Computed values

| formula | symmetry | system | theory | remark | result |
|---|---|---|---|---|---|
| amorphous SiO2 surface with an OH density of 4.1 nm⁻² | - | reaction O-H* + Ru(dmpd)2 → O-Ru(dmpd)* + Hdmpd (Ru(dmpd)2 = bis(2,4-dimethylpentadienyl)ruthenium) at a full inhibitor layer of bis(dimethylamino)dimethylsilane (bound by SiMe2(NMe2)2 + H* → SiC4H12N* + C2H7N; 2.1 per nm²), surface cell area 1.45 nm² | r2SCAN+rVV10 | not checked against measurements; from a constrained structure, not a true saddle; one patch of a glass that a learned potential made; the slab has a lower form | E_TS relative to the separated reactants 0.90 eV; activation barrier from the adsorbed state 1.77 eV; shift of the transition-state energy by the inhibitor, inhibited less uninhibited surface, each at its best site 0.80 eV |
| rock salt GaN with Y on 41.7% of the cation sites | - | stress-free, one quasi-random Ga28Y20N48 cell | LDA | the same calculation in r2SCAN+rVV10 missed its lab check | relative energy with respect to the wurtzite phase 265.3 meV per formula unit |
| a Si dangling bond (backed by three C) with added H near the interface of SiO2 on 4H-SiC(1-100) | - | 0.3 Å into the 4H-SiC from interface 1 | HSE06 | one site in one model | net spin magnetic moment in charge state 0 0.00 Bohr magnetons |
| ion-pair production in the gas phase (e + RuH2(CO) → CO⁺ + RuH2⁻ + e) | - | - | PBE0-D3(BJ)//ωB97X-D3(BJ) | not checked against measurements | thermodynamic threshold (T = 0 K) 15.64 eV |
| NH2/NH-terminated amorphous Si3N4 (4.3 NH2/nm², 4.3 NH/nm²) | - | reaction C7H5O2* + H* → PhCOOH at a full inhibitor layer of benzoic acid (bound by PhCOOH + NH2* → C7H5O2* + NH3; 4.3 per nm²), surface cell area 1.16 nm² | transition-state theory on optB88-vdW//r2SCAN+rVV10 | r2SCAN+rVV10 missed its lab check on layers' densities and losses; its edge-sharing tetrahedra may be unusually reactive; one patch of a glass that a learned potential made; other bonds change too; the slab has a lower form | Arrhenius activation energy for desorption of the gaseous product at 250 °C 1.22 eV; log10 of the first-order rate constant for desorption of the gaseous product in s⁻¹ at 250 °C 6.2 |
| dissociative electron ionisation of isolated CF3OCHF2 (products: CF3O, CHF2⁺, 2 e⁻) | - | parent molecule: difluoromethyl trifluoromethyl ether | PBE0-D3(BJ)//ωB97X-D3(BJ) | - | thermodynamic threshold (T = 0 K) 13.08 eV |
| the gas-phase reaction In(OMe)3 → InH(OMe)2 + HCHO | - | - | transition-state theory on r2SCAN-D4//PBE0-D3(BJ) | not checked against measurements | log10 k∞ (s⁻¹) at 200 °C -0.8; log10 k∞ (s⁻¹) at 300 °C 1.7; log10 k∞ (s⁻¹) at 400 °C 3.4 |
| an isolated pair of neutral K and V atoms | - | lowest electronic state found, spin-unrestricted | scalar-relativistic MP2 | unlike r2SCAN's | net number of unpaired electrons at 0.35 Å 0.00 |
| Si(001)-(2×1) slab with the remaining surface sites passivated by hydrogen | - | band of the symmetric B-H stretch of BH2 bonded to Ge and Si (one mode per cell) at the reacting site after the step BH3(g) → BH2* + H* (at the two atoms of one dimer (bare Si and bare Ge)), 2.4 nm² surface cell | r2SCAN+rVV10 | the product may have lower forms | bond length averaged over the stretching bonds 1.204 Å; axial component of the bond's Cartesian interatomic force constant 20.3 eV/Å² |
| the aqueous cleavage of the Si-O bond of Si(OSiH3)(OH)2-OSiH3 (a cluster model of SiO2) by HF | - | 3 further explicit waters, etchant at 1 mol/L, associative path | ωB97M-V/SMD//B3LYP-D4 | this method missed its lab check | effective activation Gibbs energy at 25 °C (maximum rise above the lowest preceding minimum, reactants included) 55.1 kJ/mol; log10 k (Eyring, per bond, k in s⁻¹, 25 °C, 1 M etchant) 3.1; decimal logarithm of the second-order Eyring rate coefficient per bond in dm³ mol⁻¹ s⁻¹ at 25 °C and infinite dilution 3.1 |
| reaction Ru(cyclo[CH2CHCHCHCHCH])* → Ru* + cyclo[CH2CHCHCHCHCH]* on Ru(0001) precovered with 9.8 O per nm² | - | supercell area of 1.02 nm² | optB88-vdW//rev-vdW-DF2 | the same calculation in rev-vdW-DF2 missed its lab check on clean surfaces' barriers; the barrier may be too high, as the path starts above the reactants' lowest state; the layer rearranges into a higher form than its reference, and a lower one may exist; DFT didn't follow the whole path | barrier height from the adsorbed reactant to the transition state 2.85 eV |
| Ru single atom on pristine 1T-phase SnS2 monolayer, free-standing | - | at its landing site | r2SCAN+rVV10 | this method missed its lab check | atom-to-midplane distance of the sheet 2.07 Å |
| amorphous Ga-Zn oxide (Ga:Zn = 1:5) | - | Zn atom (bonded to 4 O; 3.80 Å from the defect) at interstitial H (charge -1; as H on metal; nearest metals Zn at 1.6 Å, Zn at 1.7 Å, Zn at 3.2 Å, Zn at 3.2 Å and Zn at 3.2 Å) | HSE06 on r2SCAN geometries | such values missed their lab check; a learned potential made the glass; usually not the lowest form at this charge | C_Q(⁶⁷Zn) 22.5 MHz |
| gas-phase reaction GeCl3(Me-amd) → GeCl2(Me-amd) + Cl | - | Me-amd: N,N'-dimethylacetamidinato | r2SCAN-D4//PBE0-D3(BJ) | - | bond dissociation enthalpy at 298 K 356.5 kJ/mol |
| melt-quenched amorphous InGaZnO4 (quench rate 270 K/ps) | - | O atom (bonded to 1 In, 1 Ga and 2 Zn; 2.50 Å from the defect) at interstitial H (charge -1; as H on metal; nearest metals In at 1.8 Å, Zn at 2.1 Å, In at 2.8 Å, Ga at 3.1 Å and Zn at 3.3 Å) | LAK on r2SCAN geometries | such values missed their lab check; a learned potential made the glass; usually not the lowest form at this charge; includes a lasting rearrangement of the glass | oxygen-17 quadrupolar coupling C_Q -3.59 MHz |
| 2H-WSe2 | P63/mmc | I_Se defect, chemical potentials referenced to the elemental phases | HSE06 | not checked against measurements | energy of defect formation with the Fermi level at the gap centre 2.14 eV; preferred defect charge q with the electron chemical potential at mid-gap 1 e; defect formation energy at the valence band maximum (q = +1) 1.38 eV; defect formation energy at the valence band maximum (q = 0) 2.61 eV |
| amorphous HfO2 with 6.7×10¹⁴ F atoms/cm² | - | reaction Hf* + 4 F* + Zn(C2H5)2(g) → Hf vacancy + HfF3(C2H5)(g) + ZnF(C2H5)(g) at a top Hf atom (originally bonded to 5 F and 1 O), 1.19 nm² supercell | RPBE//r2SCAN+rVV10 | r2SCAN+rVV10 missed its lab check on which materials etch; one patch of a glass that a learned potential made; the surface is metastable, as it has a lower form | overall energy of reaction per atom etched 2.55 eV |
| Tl atom inserted into amorphous Si3N4 | - | net charge +2, Fermi energy at midgap, cell average over ground-state sites | PBEsol on r2SCAN geometries | not checked against measurements; a learned potential made the glass; charge or spin leaves the guest in some cells; the guest binds to a flaw of the glass in some cells; the glass settled further in some cells | heat of solution relative to bulk Tl 3.09 eV; E_sol (ref. free Tl atom) 0.71 eV |
| gas-phase dissociative ionization e⁻ + iPr-fmd → (CH3)2CHNCHNC(CH3)2 + H⁺ + 2 e⁻ | - | parent molecule: the neutral radical of the N,N'-diisopropylformamidinato ligand | CCSD(T)//ωB97X-D3(BJ) | not checked against measurements | thermodynamic threshold (T = 0 K) 15.00 eV |
| single Ir adatom on hydroxylated α-Al2O3(0001), with 15.3 bridging OH per nm² | - | unreacted with the surface | rev-vdW-DF2 | the same calculation in r2SCAN+rVV10 missed its lab check | E_b = E_slab + E_atom − E_slab+atom 1.58 eV |
| amorphous oxide with a metal composition of In:Ga:Zn = 2:1:2 | - | Zn atom (bonded to 4 O; 3.47 Å from the defect) at an O vacancy holding two H (charge 0; as two H on metals; the missing O was bonded to 2 In and 2 Zn; nearest metals In at 2.2 Å, In at 2.2 Å, Zn at 2.6 Å, Zn at 3.1 Å and In at 3.7 Å) | r²SCAN | not checked against measurements; a learned potential made the glass; with the core hole its sign may differ | initial-state contribution to the Zn 1s binding energy shift from the average over Zn atoms in the defect-free film -0.60 eV; defect-induced initial-state shift in the Zn 1s binding energy of the same atom -0.04 eV |
| the reaction cyclo[CH2CHCHCHCHCH]* → C6H6* + H* on W(110) | - | - | rev-vdW-DF2 | this method missed its lab check | barrier height from the adsorbed reactant to the transition state 0.08 eV |
| the reactant complex of the gas-phase protolysis Zn(C2H5)2 + CH3OH → Zn(C2H5)(CH3O) + C2H6 | - | singlet | ωB97X-D3(BJ) | - | entropy minus the summed entropies of the isolated reactants, all at 1 bar and 298 K -149.0 J/(mol K); net Hirshfeld charge on the first reactant moiety -0.12 e |
| CuAl2 | I4/mcm | Cl migration by the interstitial mechanism, in the fastest direction, along [001] | RPBE + harmonic transition-state theory on rescaled r2SCAN geometries and vibrations | not checked against measurements; most of the impurity would be trapped at vacancies, so a measured diffusivity would be lower | log10 diffusivity (m²/s, T = 100 °C) -17.3; log10 diffusivity (m²/s, T = 400 °C) -12.4; log10 diffusivity (m²/s, T = 800 °C) -10.1; apparent activation energy of the diffusion coefficient at 400 °C 0.82 eV; log10 of the diffusion pre-exponential factor D_0 (m²/s) at 400 °C -6.3 |